At the r2SCAN+rVV10 level, polar orthorhombic ZrO$_{2}$ with Si substituting for 6.25% of the cations ((001) film, biaxial strain ε = -2%, one quasi-random cation arrangement in a Zr$_{30}$Si$_{2}$O$_{64}$ cell) shows an effective coordination number of Si of 4.9, a mean bond length of Si of 1.735 Å, an effective coordination number of Zr of 6.5, a mean bond length of Zr of 2.122 Å, an effective coordination number of O of 3.1 and a mean bond length of O of 2.074 Å.

At the r2SCAN+rVV10 level, silicon-doped HfO$_{2}$, antipolar orthorhombic phase (Pbca), dopant concentration 6.25% of cation sites (ε$_{xx}$ = ε$_{yy}$ = 0% referred to the polar phase's (111) plane, this phase's own lowest-energy orientation, one SQS realization, Hf$_{30}$Si$_{2}$O$_{64}$) shows an effective coordination number of Si of 4.6, a mean bond length of Si of 1.763 Å, an effective coordination number of Hf of 6.8, a mean bond length of Hf of 2.133 Å, an effective coordination number of O of 3.2 and a mean bond length of O of 2.089 Å.

According to r2SCAN+rVV10, Si-doped m-Hf$_{0.5}$Zr$_{0.5}$O$_{2}$ (P21/c), 6.25 cat% Si (ε$_{xx}$ = ε$_{yy}$ = -2% referred to the polar phase's (111) plane, this phase's own lowest-energy orientation, one SQS realization, Hf$_{15}$Zr$_{15}$Si$_{2}$O$_{64}$) (remark: the monoclinic phase is strongly distorted) has an effective coordination number of Si of 4.9, a mean bond length of Si of 1.739 Å, an effective coordination number of Hf of 6.3, a mean bond length of Hf of 2.108 Å, an effective coordination number of Zr of 6.2 and a mean bond length of Zr of 2.118 Å.